Cd4Te2SeS (space group I-4) by HSE06 hybrid DFT → computed E_g 1.50 eV